amorphous Al2SiO5, one Ne atom, at one cell's lowest site, centred 2.54 Å from the nearest atom of the undisturbed glass, closest contact Ne to O 2.61 Å, at rest by r2SCAN+rVV10 (remark: a learned potential made the glass) => Bader effective charge of neon -0.04 e, maximum displacement magnitude among the glass matrix atoms 0.07 Å, glass deformation energy E_def 0.01 eV
La2Si2O7 (amorphous), one Ne atom, at one cell's bottleneck, in a ring of 3 La, 1 Si and 4 O atoms, centred 1.3 Å from the nearest atom of the undisturbed glass, closest contact Ne to O 2.42 Å, at the transition state by r2SCAN+rVV10 (remark: a learned potential made the glass; bonds of the glass change) => Bader effective charge of neon -0.04 e, maximum displacement magnitude among the glass matrix atoms 1.25 Å, glass deformation energy E_def 0.97 eV
InGaZnO4 (amorphous), one Ne atom, static geometry at the minimum-energy site of one simulation cell, centre 2.53 Å from the closest atom of the guest-free glass, closest contact Ne···O = 2.62 Å by r2SCAN+rVV10 (remark: a learned potential made the glass) => Bader effective charge of neon -0.04 e, maximum displacement magnitude among the glass matrix atoms 0.11 Å, glass deformation energy E_def 0.03 eV